Calculated properties

compound; theory; energy span from the hole-doping limit to the electron-doping limit [eV]
pyrochlore yttrium dititanate; derived from HSE06, and from the study of doping limits (r2SCAN, against HSE06's band edges); 2.51